DFT results

## trigonal MgPb5Se3Te3 [P3m1], biaxial ε∥ = -3%, (11-20) plane
r²SCAN results
elastic strain energy: 14.69 meV per atom
average in-plane normal stress (+ tensile, − compressive): -2.695 GPa

## orthorhombic AlCuHg2Te4 [Pmn2_1], -2% axial strain in the [100] direction
PET-OMAD-S+D3(BJ) (machine-learned potential) results
elastic strain energy: 1.615 meV per atom
σ (uniaxial, tension positive): -0.898 GPa

## delafossite CuAlO2 [R-3m], +2% uniaxial strain along [0001], other dimensions held
GGA-PBEsol results
elastic strain energy: 6.382 meV per atom
σ (uniaxial, tension positive): 10.81 GPa

## tetragonal Ge2Pb3Sn [I-4m2], biaxial ε∥ = -2.25%, (001) plane
PET-MAD-S 1.6 (machine-learned potential) results
elastic strain energy: 5.987 meV per atom
average in-plane normal stress (+ tensile, − compressive): -1.228 GPa